At the r²SCAN level, Rb2NaAs (10-10) (space group #194) (thickness t = 9.3 Å) shows an ionization potential of 2.2 eV. According to HSE, RbLiSe (100) (space group #129) (thickness t = 11.4 Å) has an ionization potential of 4.6 eV. At the HISS level, the (100) surface of In3Al2AsSb4 (space group C2) (5.0 Å film) shows an ionization potential of 5.1 eV. At the HSE06@PBE level, a (001) film of PbCl2 (about 9 Å thick) shows an ionization potential of 7.5 eV. At the GGA-PBEsol level, InGa2Al3P6 (100) (space group #5) (thickness t = 5.9 Å) shows an ionization potential of 5.7 eV. According to r2SCAN+rVV10, K2MnCl4Br2 (101) (space group #139) (thickness t = 5.7 Å) has an ionization potential of 6.7 eV. According to HSE, ZrO2 (010) (space group #12) (thickness t = 7.4 Å) has an ionization potential of 7.2 eV. According to GGA-PBEsol, Cs3H2F (100) (space group #139) (thickness t = 6.5 Å) has an ionization potential of 2.7 eV. At the BEEF-vdW level, InGaAl3Sb5 (010) (space group #8) (thickness t = 8.8 Å) shows an ionization potential of 5.0 eV. According to GAM, the (001) surface of BaTiO3 (space group C2/m) (12.1 Å film) has an ionization potential of 5.9 eV. According to r2SCAN+D3(BJ), Sn3Ge2Si (100) (space group #119) (H-passivated thin film, t = 6.5 Å) has an ionization potential of 4.7 eV. At the PBEsol+D3 level, Hg5SeTe4 (010) (space group #8) (thickness t = 9.1 Å) (remark: doubtful: the cells may differ in a second way, such as a distortion that only some of them made, so their differences needn't come from the stated change) shows an ionization potential of 5.1 eV. According to GGA-PBEsol, Rb2ZrCl4Br2 (010) (space group #12) (thickness t = 14.5 Å) has an ionization potential of 6.9 eV. According to BEEF-vdW, KNaMoO2F4 (100) (space group #129) (thickness t = 12.0 Å) (remark: doubtful: the cells may differ in a second way, such as a distortion that only some of them made, so their differences needn't come from the stated change) has an ionization potential of 7.3 eV. According to r2SCAN+rVV10, a 2D form of Hf3TiS3Se5 (space group #6) (2 layers thick) has an ionization potential of 5.9 eV. At the HISS level, S_Se (3-fold site) in a sheet of HfSe3 (sublattice concentration 1/48) shows an ionization potential of 6.1 eV.